Simulation summary

Calculations on InGaAlP₃ (P3m1, #156) (+2.4% strain along [0001], no Poisson relaxation) with GW (G0W0@PBE) yield a calculated smallest valence-to-conduction band gap at the same k-point of 1.708 eV.